Simulation summary

| compound | case | functional | remark | result |
|---|---|---|---|---|
| gaseous SnH2Et2 | - | PBE0-D3(BJ) | - | dipole moment 0.89 D; highest occupied molecular orbital (HOMO) energy -7.36 eV; calculated HOMO-LUMO energy gap 7.13 eV; zero-point energy (ZPE) 376.2 kJ/mol; standard entropy S° at 298 K 389 J/(mol K); harmonic IR peak position of the most intense band 1899 cm^-1 |
| gas-phase dissociation AsH2(NHMe) → AsH2 + NHMe | - | r²SCAN-D4//ωB97X-D3(BJ) | not checked against measurements | bond dissociation energy D_0 2.28 eV |
| P42/nmc Hf₀.₅Zr₀.₅O₂ containing 12.5 cation% Y, 6.25 cation% Ce and compensating vacancies on 3.12% of O sites | cell and ions relaxed to zero stress, single Hf₁₃Zr₁₃Y₄Ce₂O₆₂ SQS cell | HSE06 on r²SCAN+rVV10 geometries | not checked against measurements; the polar phase is strongly distorted; a more distorted form of the stress-free polar phase is lower; the tetragonal cell is distorted, and is tetragonal only on average; nearer to cubic than to tetragonal | E_HOMO − E_HOMO(polar Pca2_1 phase), anion-aligned -0.08 eV; conduction band minimum relative to that of the polar Pca21 phase (aligned at the anions) -0.24 eV |
| a-InGaZnO (In:Ga:Zn = 10:1:1) | Ga atom (bonded to 6 O; 3.51 Å from the defect) at interstitial H (charge -1; as H on metal; nearest metals In at 1.8 Å, In at 2.7 Å, In at 2.7 Å, In at 3.1 Å and In at 3.1 Å) | HSE06 on r²SCAN geometries | such values missed their lab check; a learned potential made the glass; usually not the lowest form at this charge | C_Q (e²qQ/h) of ⁷¹Ga 23.4 MHz |
| dissociative electron ionisation of an isolated CHFClI molecule giving neutral CFClI, H⁺ and 2 outgoing electrons | - | B2GP-PLYP-D3(BJ)//ωB97X-D3(BJ) | this method's mean absolute error is over its lab check's limit | thermochemical threshold E_th(0 K) 17.54 eV |
| an extra P atom in amorphous Ta4N5 | relaxed from the largest voids, mean over sites | PBEsol on r²SCAN geometries | not checked against measurements; a learned potential made the glass | formation energy in the P-rich limit (bulk P reference) -0.63 eV |
| gaseous TaO2I⁻ | doublet, anion of: iododioxotantalum | ωB97X-D3(BJ) | - | harmonic frequency 1 of 6 (lowest to highest) 76 cm^-1; harmonic frequency 2 of 6 (lowest to highest) 115 cm^-1; harmonic frequency 3 of 6 (lowest to highest) 172 cm^-1; harmonic frequency 4 of 6 (lowest to highest) 311 cm^-1; harmonic frequency 5 of 6 (lowest to highest) 893 cm^-1; harmonic frequency 6 of 6 (lowest to highest) 959 cm^-1 |
| bare Mo(110) | reaction HfCl4 → HfCl3* + Cl* at a full inhibitor layer of acetic acid (bound by AcOH → C2H3O* + O* + ½ H2; 3.9 per nm²), 1.54 nm² cell, gas at 10 Pa | transition-state theory on rev-vdW-DF2//r²SCAN+rVV10 | not checked against measurements; an upper limit; with estimated vibrations | log10 of the site-normalised net rate (s⁻¹) at 150 °C, parallel reactions not considered 4.2; log10 of the site-normalised net rate (s⁻¹) at 250 °C, parallel reactions not considered 4.1; log10 of the site-normalised net rate (s⁻¹) at 350 °C, parallel reactions not considered 2.2 |